Q: What does HSE06 on r2SCAN geometries give for an O atom (bonded to 2 In and 1 Ga; 2.73 Å from the defect) at interstitial H (charge -1; as H on metal; nearest metals In at 1.8 Å, Zn at 2.0 Å, In at 2.2 Å, In at 2.7 Å and Zn at 2.8 Å) in amorphous InGaZnO<sub>4</sub> (remark: such values missed their lab check; a learned potential made the glass; usually not the lowest form at this charge)?
A: The ¹⁷O C_Q is 5.59 MHz.